Simulation summary

According to MACE-MPA-0 (machine-learned potential), CuAg2N (C2/m) has a ΔH$_f$ of 0.67 eV per atom.

According to RPA@r²SCAN, GaAlAs2 (P3m1) has a ΔH$_f$ of -0.54 eV per atom.